r2SCAN+rVV10 run on amorphous As2Se3 network, reaction As-Se + NH3 → As-NH2 + H-Se of one molecule with one As-Se bond, at one 2.41 Å bond picked as typical, with the attacked As bonded to 3 Se, and the leaving Se to 2 As at an angle of 94° to the bond, before the molecule comes (remark: a learned potential made the glass) finished: Bader charge of the attacked As = 0.48 e, Bader charge of the leaving Se = -0.34 e